Simulation summary

RPBE//rev-vdW-DF2 gives splitting of chemisorbed CHCHNH into adsorbed CHCHN and a hydrogen adatom on Al-terminated NiAl(100) a transition-state energy relative to the adsorbed reactant of 1.40 eV.

r2SCAN meta-GGA gives Ar bound to a monovacancy in hexagonal Ru (#194) (remark: not checked against measurements; the small cell strains the interstitial, raising its energy) a log10 of the vacancy concentration per host atom required to trap 50% of the Ar at 100 °C of -109.5, a log10 of the vacancy concentration per host atom required to trap 50% of the Ar at 400 °C of -61.2 and a log10 of the vacancy concentration per host atom required to trap 50% of the Ar at 800 °C of -38.8.

r2SCAN meta-GGA gives a Zn atom (bonded to 4 O; 3.90 Å from the defect) at interstitial H (charge -1; as a hydroxyl; nearest metals Zn at 2.4 Å, Zn at 2.4 Å, Zn at 2.7 Å, Zn at 2.7 Å and Zn at 3.0 Å) in amorphous ternary oxide containing indium and zinc in a mole ratio of 1 to 5 (remark: such values missed their lab check; a learned potential made the glass; it may ionize in a larger cell; metals trap two of the electrons, and in HSE06 such forms are almost never as stable as charge +1; includes a lasting rearrangement of the glass) a ⁶⁷Zn quadrupolar coupling constant C_Q of 19.5 MHz and a η (EFG) of 0.32.

r2SCAN+rVV10 predicts that the etch step (*N)SiF3 + HF(g) → *NH + SiF4(g) (HF breaking the last Si-N back bond; once the site has reacted with 2 HF; the site also has a dative bond) on β-Si3N4(0001) with 6.0 × 10^14 cm⁻² NH2 and 6.0 × 10^14 cm⁻² NH (cell area 1.50 nm²) (remark: other bonds change too; the reference surface relaxed to a lower form; the saddle covers only a later part of the step) has a change in zero-point energy from the adsorbed state to the transition state of 0.07 eV and a zero-point correction to the apparent activation barrier, measured from the separated reactants of 0.09 eV.